Simulation summary

Hg6Cd2SeS3Te4 in Pm / DFT-HSE06 (remark: doubtful: it includes the strain energy of another functional's geometry) / ΔH_mix relative to Hg3CdSe2Te2 (R3m) and Hg3CdS2Te2 (R3m) -2.726 meV atom⁻¹
Hg3CdSeSTe2 in Pm / DFT-PBEsol / ΔH_mix relative to Hg3CdSe2Te2 (R3m) and Hg3CdS2Te2 (R3m) -0.484 meV atom⁻¹